Computed values

TiNiSi4 (R-3m), (11-20) surface, 3.6 Å film / DFT (PBEsol) / density of states within about 0.2 eV of the Fermi level 0.500 states/eV per atom
ZrCoH3 (Cmcm), (010) surface plane, 5.1 Å thick layer / DFT (PBEsol) (remark: doubtful) / density of states within about 0.2 eV of the Fermi level 0.354 states/eV per atom
GaP, thin (0001)-oriented layer, approximately 13 Å thick, with Al on the outermost Ga sites / DFT (PBE) / density of states within about 0.2 eV of the Fermi level 0.646 states/eV per atom
CoPtAuCu (Pmm2) / DFT (PBEsol) / density of states within about 0.2 eV of the Fermi level 0.922 states/eV per atom / mean Fermi velocity 2.785 10⁵ m/s / spin polarisation near the Fermi level -70.59 % / largest spin moment on one atom 1.921 μB
4H-Ag (P63/mmc), (0001) surface, 7.3 Å film / DFT (PBE) / density of states within about 0.2 eV of the Fermi level 0.304 states/eV per atom
NiAl4 (R-3m), (10-11) surface plane, 9.8 Å thick layer / DFT (PBE) / density of states within about 0.2 eV of the Fermi level 0.457 states/eV per atom
rutile-type WO2, (100) surface plane, 15.0 Å thick layer / AM05 / density of states within about 0.2 eV of the Fermi level 0.243 states/eV per atom
PtNi2 (P-3m1), (10-11) surface plane, 10.7 Å thick layer / DFT (PBE) / density of states within about 0.2 eV of the Fermi level 1.578 states/eV per atom / spin polarisation near the Fermi level -71.31 % / largest spin moment on one atom 0.822 μB